First-principles data

Ta2Mn3Fe [R-3m] | r2SCAN meta-GGA | bulk modulus K 175 GPa